Simulation summary

* CsCl-type thallium(I) iodide: PBE theoretical density 6.989 g/cc, average nearest-neighbor distance 3.711 Å, lattice parameter along the a axis 4.286 Å, ⟨d_NN⟩ (Tl site, 8-fold coordination) 3.711 Å; vs observed: density = 7.45 g/cm³ (red cubic), a = 4.21 Å (CsCl type)